First-principles data

Task: estimate the DFT-r2SCAN result for HfS2 (space group Fd-3m).
Answer: static dielectric constant ε_0 in the Fröhlich polaron model 34.4